Relaxed structures from a DFT study of the step O-H* + SiMe3(NMe2) → O-SiMe3* + HNMe2 on AlN(10-10), with one OH on each top Al and one H on each top N

They can include metastable forms, forms that only their symmetry keeps from distorting, and reference structures, such as a clean host or a free molecule. Many lattices were held, and may come from another functional. Learned potentials proposed many of the starting structures, and made any amorphous part.

A slab (48 Al, 3 C, 32 H, 48 N, 12 O and 1 Si atoms), relaxed in r2SCAN+rVV10 with the first 66 atoms held:
144
Lattice="10.556 0 0 -4.6852 8.7729 0 0 0 26" pbc="T T F"
H 3.759 1.331 4.75
H 6.495 2.793 4.751
H -1.322 4.256 4.75
H 1.415 5.717 4.751
H 4.154 7.18 4.75
H -3.665 8.642 4.751
O 1.744 0.235 5.271
O 4.482 1.697 5.271
O 7.219 3.159 5.271
O -0.599 4.622 5.271
O 2.139 6.083 5.271
O 4.877 7.546 5.271
H 8.129 1.276 6.045
H 0.311 2.738 6.045
H 3.048 4.2 6.045
H 5.787 5.662 6.045
H -2.032 7.125 6.045
H 0.706 8.587 6.045
Al 1.382 0.71 6.9
Al 4.12 2.172 6.9
Al 6.857 3.634 6.9
Al -0.961 5.096 6.9
Al 1.777 6.558 6.9
Al 4.515 8.02 6.9
N 8.305 0.917 6.991
N 0.487 2.38 6.991
N 3.225 3.842 6.991
N 5.963 5.304 6.991
N -1.856 6.766 6.991
N 0.882 8.228 6.991
Al 6.636 0.75 7.838
N 3.014 0.944 7.822
Al -1.182 2.212 7.838
N 5.751 2.406 7.822
Al 1.556 3.675 7.838
N 8.489 3.868 7.822
Al 4.293 5.137 7.838
N 0.671 5.33 7.822
Al -3.525 6.599 7.838
N 3.409 6.792 7.822
Al -0.787 8.061 7.838
N -4.409 8.254 7.822
N 6.924 0.212 9.618
Al 2.738 1.462 9.611
N -0.894 1.675 9.618
Al 5.475 2.924 9.611
N 1.844 3.137 9.618
Al -2.343 4.386 9.611
N 4.582 4.599 9.618
Al 0.395 5.848 9.611
N -3.237 6.061 9.618
Al 3.133 7.31 9.611
N -0.499 7.523 9.618
Al -4.685 8.772 9.611
Al 5.278 0 10.518
N 1.645 0.212 10.512
Al 8.015 1.463 10.518
N 4.383 1.674 10.512
Al 0.197 2.925 10.518
N 7.121 3.137 10.512
Al 2.935 4.387 10.518
N -0.697 4.599 10.512
Al 5.673 5.849 10.518
N 2.041 6.061 10.512
Al -2.145 7.311 10.518
N 4.778 7.523 10.512
Al 1.369 0.731 12.301
N 8.296 0.945 12.302
Al 4.105 2.192 12.301
N 0.476 2.406 12.305
Al 6.844 3.657 12.301
N 3.21 3.866 12.304
Al -0.975 5.119 12.302
N 5.951 5.33 12.305
Al 1.763 6.58 12.302
N -1.867 6.793 12.311
Al 4.502 8.043 12.3
N 0.867 8.253 12.309
Al 6.649 0.734 13.198
N 3.015 0.941 13.203
Al -1.17 2.195 13.203
N 5.752 2.405 13.196
Al 1.565 3.656 13.205
N -2.066 3.868 13.202
Al 4.302 5.116 13.201
N 0.67 5.332 13.204
Al 7.041 6.58 13.207
N 3.411 6.79 13.195
Al -0.776 8.04 13.22
N -4.409 8.254 13.2
Al -0.01 0.022 14.978
N 6.936 0.219 14.975
Al 2.727 1.482 14.981
N -0.89 1.679 14.989
Al 5.462 2.943 14.975
N 1.84 3.137 14.99
Al 8.199 4.41 14.981
N 4.574 4.594 14.982
Al 0.386 5.87 14.986
N 7.312 6.061 14.996
Al 3.123 7.332 14.973
N -0.502 7.523 15.021
N 1.657 0.191 15.829
N 4.399 1.647 15.825
N 7.133 3.112 15.822
N -0.686 4.578 15.833
N 2.059 6.037 15.822
N 4.794 7.499 15.823
Al 8.03 1.444 15.902
Al 0.208 2.904 15.912
Al 2.941 4.363 15.912
Al 5.67 5.82 15.907
Al -2.148 7.289 15.935
Al 0.623 8.758 15.916
H 1.459 0.547 16.773
H 4.198 1.997 16.771
H 6.926 3.45 16.77
H -0.867 4.906 16.789
H 1.867 6.398 16.767
H 4.587 7.847 16.768
O 8.261 0.899 17.537
O 0.405 2.355 17.549
O 3.104 3.777 17.537
O 5.755 5.191 17.522
O 0.994 8.259 17.529
O -2.021 6.76 17.565
H 1.766 8.678 17.937
H 8.985 1.305 18.03
H 1.138 2.753 18.039
H 3.822 4.169 18.049
H 6.341 5.603 18.163
H 3.856 0.556 18.901
H 2.095 0.636 19.151
H 0.609 6.482 19.209
Si -1.786 7.062 19.16
C 3.018 0.127 19.455
H -0.394 5.055 19.548
C -0.28 6.129 19.736
H 6.354 6.922 19.844
H 7.156 5.35 20.057
C -3.264 6.434 20.132
H 3.17 0.35 20.516
H -0.113 6.254 20.81
H -3.114 6.654 21.195

A slab (48 Al, 3 C, 32 H, 48 N, 12 O and 1 Si atoms), relaxed in rev-vdW-DF2 with the first 66 atoms held:
144
Lattice="10.556 0 0 -4.6852 8.7729 0 0 0 26" pbc="T T F"
H 3.759 1.331 4.75
H 6.495 2.793 4.751
H -1.322 4.256 4.75
H 1.415 5.717 4.751
H 4.154 7.18 4.75
H -3.665 8.642 4.751
O 1.744 0.235 5.271
O 4.482 1.697 5.271
O 7.219 3.159 5.271
O -0.599 4.622 5.271
O 2.139 6.083 5.271
O 4.877 7.546 5.271
H 8.129 1.276 6.045
H 0.311 2.738 6.045
H 3.048 4.2 6.045
H 5.787 5.662 6.045
H -2.032 7.125 6.045
H 0.706 8.587 6.045
Al 1.382 0.71 6.9
Al 4.12 2.172 6.9
Al 6.857 3.634 6.9
Al -0.961 5.096 6.9
Al 1.777 6.558 6.9
Al 4.515 8.02 6.9
N 8.305 0.917 6.991
N 0.487 2.38 6.991
N 3.225 3.842 6.991
N 5.963 5.304 6.991
N -1.856 6.766 6.991
N 0.882 8.228 6.991
Al 6.636 0.75 7.838
N 3.014 0.944 7.822
Al -1.182 2.212 7.838
N 5.751 2.406 7.822
Al 1.556 3.675 7.838
N 8.489 3.868 7.822
Al 4.293 5.137 7.838
N 0.671 5.33 7.822
Al -3.525 6.599 7.838
N 3.409 6.792 7.822
Al -0.787 8.061 7.838
N -4.409 8.254 7.822
N 6.924 0.212 9.618
Al 2.738 1.462 9.611
N -0.894 1.675 9.618
Al 5.475 2.924 9.611
N 1.844 3.137 9.618
Al -2.343 4.386 9.611
N 4.582 4.599 9.618
Al 0.395 5.848 9.611
N -3.237 6.061 9.618
Al 3.133 7.31 9.611
N -0.499 7.523 9.618
Al -4.685 8.772 9.611
Al 5.278 0 10.518
N 1.645 0.212 10.512
Al 8.015 1.463 10.518
N 4.383 1.674 10.512
Al 0.197 2.925 10.518
N 7.121 3.137 10.512
Al 2.935 4.387 10.518
N -0.697 4.599 10.512
Al 5.673 5.849 10.518
N 2.041 6.061 10.512
Al -2.145 7.311 10.518
N 4.778 7.523 10.512
Al 1.371 0.729 12.316
N 8.295 0.947 12.315
Al 4.105 2.19 12.315
N 0.475 2.408 12.317
Al 6.845 3.655 12.315
N 3.209 3.867 12.316
Al -0.974 5.117 12.316
N 5.95 5.332 12.318
Al 1.763 6.578 12.316
N -1.868 6.795 12.324
Al 4.503 8.041 12.314
N 0.866 8.255 12.322
Al 6.651 0.732 13.225
N 3.014 0.942 13.232
Al -1.168 2.192 13.231
N 5.751 2.407 13.224
Al 1.567 3.653 13.233
N -2.067 3.87 13.231
Al 4.303 5.113 13.228
N 0.669 5.333 13.233
Al 7.042 6.577 13.237
N 3.41 6.792 13.223
Al -0.774 8.037 13.249
N -4.41 8.256 13.229
Al -0.009 0.019 15.016
N 6.935 0.224 15.014
Al 2.729 1.479 15.021
N -0.891 1.683 15.029
Al 5.463 2.94 15.013
N 1.838 3.14 15.03
Al 8.2 4.407 15.02
N 4.572 4.597 15.021
Al 0.388 5.868 15.025
N 7.311 6.066 15.038
Al 3.124 7.33 15.01
N -0.503 7.528 15.063
N 1.655 0.195 15.889
N 4.397 1.65 15.885
N 7.131 3.115 15.881
N -0.688 4.582 15.891
N 2.057 6.04 15.88
N 4.792 7.502 15.882
Al 8.031 1.444 15.959
Al 0.209 2.905 15.97
Al 2.941 4.362 15.968
Al 5.669 5.819 15.964
Al -2.148 7.288 15.996
Al 0.626 8.757 15.976
H 1.445 0.569 16.835
H 4.186 2.018 16.832
H 6.913 3.47 16.831
H -0.882 4.927 16.849
H 1.859 6.422 16.827
H 4.576 7.868 16.829
O 8.273 0.882 17.605
O 0.409 2.341 17.619
O 3.107 3.757 17.604
O 5.748 5.161 17.586
O -2.013 6.739 17.633
O 1.018 8.246 17.596
H 1.804 8.676 17.994
H 9.003 1.303 18.1
H 1.149 2.752 18.108
H 3.834 4.164 18.114
H 6.322 5.587 18.243
H 3.898 0.551 19.007
H 2.12 0.64 19.233
Si -1.77 7.046 19.244
H 0.639 6.458 19.285
C 3.042 0.121 19.55
H -0.375 5.019 19.619
C -0.257 6.1 19.814
H 6.356 6.915 19.932
H 7.159 5.324 20.138
C -3.257 6.416 20.22
H 3.181 0.334 20.623
H -0.089 6.221 20.898
H -3.105 6.631 21.292

A slab (48 Al, 3 C, 32 H, 48 N, 12 O and 1 Si atoms), relaxed in PBEsol with the first 66 atoms held:
144
Lattice="10.556 0 0 -4.6852 8.7729 0 0 0 26" pbc="T T F"
H 3.759 1.331 4.75
H 6.495 2.793 4.751
H -1.322 4.256 4.75
H 1.415 5.717 4.751
H 4.154 7.18 4.75
H -3.665 8.642 4.751
O 1.744 0.235 5.271
O 4.482 1.697 5.271
O 7.219 3.159 5.271
O -0.599 4.622 5.271
O 2.139 6.083 5.271
O 4.877 7.546 5.271
H 8.129 1.276 6.045
H 0.311 2.738 6.045
H 3.048 4.2 6.045
H 5.787 5.662 6.045
H -2.032 7.125 6.045
H 0.706 8.587 6.045
Al 1.382 0.71 6.9
Al 4.12 2.172 6.9
Al 6.857 3.634 6.9
Al -0.961 5.096 6.9
Al 1.777 6.558 6.9
Al 4.515 8.02 6.9
N 8.305 0.917 6.991
N 0.487 2.38 6.991
N 3.225 3.842 6.991
N 5.963 5.304 6.991
N -1.856 6.766 6.991
N 0.882 8.228 6.991
Al 6.636 0.75 7.838
N 3.014 0.944 7.822
Al -1.182 2.212 7.838
N 5.751 2.406 7.822
Al 1.556 3.675 7.838
N 8.489 3.868 7.822
Al 4.293 5.137 7.838
N 0.671 5.33 7.822
Al -3.525 6.599 7.838
N 3.409 6.792 7.822
Al -0.787 8.061 7.838
N -4.409 8.254 7.822
N 6.924 0.212 9.618
Al 2.738 1.462 9.611
N -0.894 1.675 9.618
Al 5.475 2.924 9.611
N 1.844 3.137 9.618
Al -2.343 4.386 9.611
N 4.582 4.599 9.618
Al 0.395 5.848 9.611
N -3.237 6.061 9.618
Al 3.133 7.31 9.611
N -0.499 7.523 9.618
Al -4.685 8.772 9.611
Al 5.278 0 10.518
N 1.645 0.212 10.512
Al 8.015 1.463 10.518
N 4.383 1.674 10.512
Al 0.197 2.925 10.518
N 7.121 3.137 10.512
Al 2.935 4.387 10.518
N -0.697 4.599 10.512
Al 5.673 5.849 10.518
N 2.041 6.061 10.512
Al -2.145 7.311 10.518
N 4.778 7.523 10.512
Al 1.371 0.729 12.31
N 8.296 0.947 12.309
Al 4.105 2.19 12.309
N 0.476 2.408 12.312
Al 6.845 3.656 12.308
N 3.209 3.867 12.31
Al -0.974 5.119 12.311
N 5.951 5.332 12.313
Al 1.763 6.579 12.31
N -1.868 6.796 12.32
Al 4.503 8.042 12.307
N 0.865 8.254 12.317
Al 6.65 0.733 13.212
N 3.015 0.941 13.22
Al -1.168 2.194 13.218
N 5.751 2.407 13.211
Al 1.566 3.655 13.22
N -2.067 3.871 13.219
Al 4.303 5.114 13.215
N 0.669 5.334 13.222
Al -3.514 6.577 13.226
N 3.41 6.792 13.209
Al -0.774 8.037 13.241
N -4.409 8.255 13.215
Al -0.009 0.018 14.998
N 6.935 0.225 14.996
Al 2.73 1.479 15.003
N -0.891 1.684 15.012
Al 5.462 2.94 14.996
N 1.839 3.141 15.011
Al 8.199 4.408 15.004
N 4.572 4.599 15.003
Al 0.387 5.868 15.01
N 7.31 6.067 15.025
Al 3.124 7.329 14.992
N -0.503 7.529 15.053
N 1.653 0.197 15.869
Al 8.029 1.446 15.93
N 4.397 1.65 15.866
Al 0.21 2.905 15.942
N 7.13 3.116 15.862
Al 2.941 4.365 15.941
N -0.689 4.581 15.872
Al 5.667 5.82 15.943
N 2.056 6.042 15.863
N 4.79 7.503 15.863
Al -2.151 7.292 15.977
Al 0.628 8.761 15.958
H 1.431 0.594 16.805
H 4.171 2.045 16.803
H 6.897 3.49 16.805
H -0.89 4.94 16.825
H 1.852 6.449 16.801
H 4.561 7.895 16.799
O 8.288 0.861 17.563
O 0.44 2.327 17.58
O 3.14 3.743 17.564
O 5.748 5.143 17.555
O -2.007 6.728 17.606
O 1.062 8.251 17.568
H 1.87 8.686 17.92
H 9.024 1.283 18.048
H 1.196 2.742 18.045
H 3.89 4.157 18.039
H 6.32 5.569 18.217
H 3.92 0.491 19.015
H 2.136 0.64 19.185
Si -1.791 7.028 19.219
H 0.616 6.526 19.287
C 3.03 0.093 19.532
H -0.336 5.039 19.61
C -0.269 6.123 19.807
H 6.327 6.868 19.873
H 7.148 5.281 20.072
C -3.283 6.376 20.163
H 3.144 0.302 20.61
H -0.12 6.255 20.893
H -3.144 6.581 21.239
